Task: estimate the r²SCAN+rVV10 result for one Ag adatom on free-standing monolayer h-BN with a four-atom hole (one N and its three neighbours) whose 6 rim atoms each carry one H (remark: this method missed its lab check).
Answer: −ΔE_ads at the most stable site, relative to the free atom 0.39 eV, energy at the top of the pass-through barrier, relative to the atom far from the sheet 0.78 eV, formation energy at the most stable site, referenced to bulk Ag 2.78 eV, energy of the penetration transition state referenced to bulk Ag 3.94 eV, ΔE at the most stable site, relative to an adatom on the defect-free sheet -0.09 eV and energy of the penetration transition state referenced to the adatom on the pristine sheet 1.07 eV

Task: estimate the RPBE on r²SCAN+rVV10 geometries result for single Ca atom on S-deficient freestanding monolayer 1H-MoS2, one S atom removed from the top surface (remark: the same calculation in r2SCAN+rVV10 missed its lab check).
Answer: −ΔE_ads at the most stable site, relative to the free atom 3.08 eV and ΔE at the most stable site, relative to an adatom on the defect-free sheet -2.33 eV

Task: estimate the PBEsol on rescaled r²SCAN geometries result for interstitial hydrogen paired with off-centre substitutional oxygen on the iridium site in cubic iridium (Ir) in Fm-3m (pair at 4.22 Å in a cell of 108 lattice sites, no bridging host atoms, 6 Ir in the first shell of H, 3 in that of O) (remark: not checked against measurements; may include binding to the vacancy beside O).
Answer: binding energy (positive for attraction) 0.076 eV

Task: estimate the r²SCAN+rVV10 result for isolated Fe atom on substrate-free 1H-MoS2 single layer with a through-thickness S divacancy, one S atom missing from each face at the same lateral site (remark: this method missed its lab check).
Answer: −ΔE_ads at the most stable site, relative to the free atom 3.63 eV, energy at the top of the pass-through barrier, relative to the atom far from the sheet -0.96 eV, formation energy at the most stable site, referenced to bulk Fe 1.25 eV, energy of the penetration transition state referenced to bulk Fe 3.93 eV, ΔE at the most stable site, relative to an adatom on the defect-free sheet -1.56 eV and energy of the penetration transition state referenced to the adatom on the pristine sheet 1.12 eV

Task: estimate the r²SCAN+rVV10 result for single Zr atom on freestanding 1T-PtSe2 monolayer with one Se vacancy in the top Se layer (remark: this method missed its lab check; a lower state that displaces an atom of the sheet isn't counted).
Answer: −ΔE_ads at the most stable site, relative to the free atom 7.55 eV, formation energy at the most stable site, referenced to bulk Zr -1.60 eV and ΔE at the most stable site, relative to an adatom on the defect-free sheet -3.95 eV

Task: estimate the rev-vdW-DF2 on r²SCAN+rVV10 geometries result for one Co atom on free-standing graphene with a 555-777 divacancy (remark: the same calculation in r2SCAN+rVV10 missed its lab check).
Answer: −ΔE_ads at the most stable site, relative to the free atom 2.19 eV, energy at the top of the pass-through barrier, relative to the atom far from the sheet -0.50 eV, ΔE at the most stable site, relative to an adatom on the defect-free sheet -1.41 eV and energy of the penetration transition state referenced to the adatom on the pristine sheet 0.28 eV

Q: What does RPBE on r²SCAN+rVV10 geometries give for one In atom on free-standing graphene with a six-atom hole (one ring) whose 6 rim atoms are replaced by O (remark: the same calculation in r2SCAN+rVV10 missed its lab check)?
A: The −ΔE_ads at the most stable site, relative to the free atom is 0.49 eV, the energy at the top of the pass-through barrier, relative to the atom far from the sheet is -0.45 eV, the ΔE at the most stable site, relative to an adatom on the defect-free sheet is -0.13 eV and the energy of the penetration transition state referenced to the adatom on the pristine sheet is -0.09 eV.

Q: What does HSE06+rVV10 on r²SCAN+rVV10 geometries give for free-standing h-BN monolayer with one B vacancy and one Cu adatom, at 4% biaxial tensile strain (remark: the same calculation in r2SCAN+rVV10 missed its lab check)?
A: The −ΔE_ads at the most stable site, relative to the free atom is 6.29 eV, the energy at the top of the pass-through barrier, relative to the atom far from the sheet is -5.95 eV, the ΔE at the most stable site, relative to an adatom on the defect-free sheet is -5.97 eV and the energy of the penetration transition state referenced to the adatom on the pristine sheet is -5.64 eV.

Task: estimate the RPBE on r²SCAN+rVV10 geometries result for one W atom on free-standing pristine monolayer 1H-WSe2, at 2% biaxial tension (remark: the same calculation in r2SCAN+rVV10 missed its lab check; a lower state that displaces an atom of the sheet isn't counted).
Answer: −ΔE_ads at the most stable site, relative to the free atom 2.92 eV

Task: estimate the HSE06+rVV10 on r²SCAN+rVV10 geometries result for one Au atom on free-standing pristine monolayer 1H-WSe2, at 6% biaxial tension (remark: the same calculation in r2SCAN+rVV10 missed its lab check).
Answer: −ΔE_ads at the most stable site, relative to the free atom 0.85 eV and energy at the top of the pass-through barrier, relative to the atom far from the sheet 0.24 eV

Q: What does r²SCAN+rVV10 give for Sb adatom on free-standing O-doped 1H-MoS2 monolayer (one upper-face S replaced by O) (remark: this method missed its lab check)?
A: The −ΔE_ads at the most stable site, relative to the free atom is 0.39 eV, the energy at the top of the pass-through barrier, relative to the atom far from the sheet is 5.89 eV, the formation energy at the most stable site, referenced to bulk Sb is 2.40 eV, the energy of the penetration transition state referenced to bulk Sb is 8.68 eV, the ΔE at the most stable site, relative to an adatom on the defect-free sheet is -0.12 eV and the energy of the penetration transition state referenced to the adatom on the pristine sheet is 6.17 eV.

Task: estimate the rev-vdW-DF2 on r²SCAN+rVV10 geometries result for one Sb atom on free-standing monolayer h-BN with a four-atom hole (one B and its three neighbours) (remark: the same calculation in r2SCAN+rVV10 missed its lab check).
Answer: −ΔE_ads at the most stable site, relative to the free atom 1.71 eV, energy at the top of the pass-through barrier, relative to the atom far from the sheet 0.86 eV, ΔE at the most stable site, relative to an adatom on the defect-free sheet -1.54 eV and energy of the penetration transition state referenced to the adatom on the pristine sheet 1.03 eV

Q: What does r²SCAN+rVV10 give for one Pd atom on free-standing monolayer 1H-MoSe2 with O in place of one Se of the upper face (remark: this method missed its lab check)?
A: The −ΔE_ads at the most stable site, relative to the free atom is 2.50 eV, the energy at the top of the pass-through barrier, relative to the atom far from the sheet is 0.79 eV, the formation energy at the most stable site, referenced to bulk Pd is 1.94 eV, the energy of the penetration transition state referenced to bulk Pd is 5.23 eV, the ΔE at the most stable site, relative to an adatom on the defect-free sheet is -0.01 eV and the energy of the penetration transition state referenced to the adatom on the pristine sheet is 3.28 eV.

Q: What does r²SCAN+rVV10 give for lone rhodium atom on a free-standing one-layer 1H-WS2 membrane with a top-side S vacancy dimer (remark: this method missed its lab check)?
A: The −ΔE_ads at the most stable site, relative to the free atom is 4.95 eV, the energy at the top of the pass-through barrier, relative to the atom far from the sheet is -1.06 eV, the formation energy at the most stable site, referenced to bulk Rh is 0.83 eV, the energy of the penetration transition state referenced to bulk Rh is 4.73 eV, the ΔE at the most stable site, relative to an adatom on the defect-free sheet is -2.28 eV and the energy of the penetration transition state referenced to the adatom on the pristine sheet is 1.62 eV.

Q: What does HSE06+rVV10 on r²SCAN+rVV10 geometries give for Rh single atom on suspended monolayer h-BN with a single V_N defect (remark: the same calculation in r2SCAN+rVV10 missed its lab check)?
A: The −ΔE_ads at the most stable site, relative to the free atom is 7.10 eV, the energy at the top of the pass-through barrier, relative to the atom far from the sheet is -2.79 eV, the ΔE at the most stable site, relative to an adatom on the defect-free sheet is -6.15 eV and the energy of the penetration transition state referenced to the adatom on the pristine sheet is -1.84 eV.

Task: estimate the rev-vdW-DF2 on r²SCAN+rVV10 geometries result for one Sn atom on free-standing monolayer 1T-PtSe2 with one Se vacancy in the upper face (remark: the same calculation in r2SCAN+rVV10 missed its lab check; may not be converged).
Answer: −ΔE_ads at the most stable site, relative to the free atom 3.83 eV, energy at the top of the pass-through barrier, relative to the atom far from the sheet -2.09 eV, ΔE at the most stable site, relative to an adatom on the defect-free sheet -2.12 eV and energy of the penetration transition state referenced to the adatom on the pristine sheet -0.38 eV